Computed values

DFT (PBEsol) run on gamma-TiCu [P4/nmm], ε_biax = -3% in the (110) plane finished: density of states within about 0.2 eV of the Fermi level = 0.566 states/eV per atom, mean Fermi velocity = 4.048 10⁵ m/s, energy relative to the unstrained cell = 24.18 meV/atom, mean in-plane stress, positive in tension = -10.21 GPa
DFT (PBEsol) run on Sn4PbGeSi2 [Cm], +3% biaxial strain in the (001) plane, other dimensions held finished: density of states within about 0.2 eV of the Fermi level = 0.152 states/eV per atom, energy relative to the unstrained cell = 17.34 meV/atom, mean in-plane stress, positive in tension = 2.917 GPa
hybrid DFT (HSE06) run on TiZrZn2 [Fm-3m] finished: density of states within about 0.2 eV of the Fermi level = 0.247 states/eV per atom, shear modulus (Hill average) = 54.97 GPa, Young's modulus (Hill average) = 142.2 GPa, elastic constant C11 = 149.5 GPa, elastic constant C12 = 97.22 GPa, elastic constant C44 = 89.97 GPa
DFT (PBEsol) run on Li4ZnCuAl2 [Cmmm] finished: density of states within about 0.2 eV of the Fermi level = 0.305 states/eV per atom
r2SCAN+SOC run on CaLa2Li3 [P4/mmm] finished: density of states within about 0.2 eV of the Fermi level = 1.242 states/eV per atom
WC run on LaYOs4 [F-43m] finished: density of states within about 0.2 eV of the Fermi level = 1.143 states/eV per atom
DFT (PBEsol) run on SrMgAu2In2 [P-3m1] finished: density of states within about 0.2 eV of the Fermi level = 0.405 states/eV per atom, shear modulus (Hill average) = 21.34 GPa, Young's modulus (Hill average) = 57.12 GPa, elastic constant C11 = 121.2 GPa, elastic constant C12 = 83.00 GPa, elastic constant C13 = 28.90 GPa
DFT (r2SCAN) run on Ti4In2CO [P-3m1] finished: density of states within about 0.2 eV of the Fermi level = 0.506 states/eV per atom
hybrid DFT (HSE06) run on In2NAs [P-4m2], ε_biax = -2.4% in the (001) plane, all other strains zero finished: density of states within about 0.2 eV of the Fermi level = 0.103 states/eV per atom
hybrid DFT (HSE06) run on Sc2TeSe [R-3m] finished: density of states within about 0.2 eV of the Fermi level = 0.435 states/eV per atom, mean Fermi velocity = 3.964 10⁵ m/s
LAK run on tungsten digermanide [P6222] finished: density of states within about 0.2 eV of the Fermi level = 0.183 states/eV per atom
vdW-DF2 run on TiGeSi [P4/mmm], at the lattice parameters of WGeSi finished: density of states within about 0.2 eV of the Fermi level = 0.999 states/eV per atom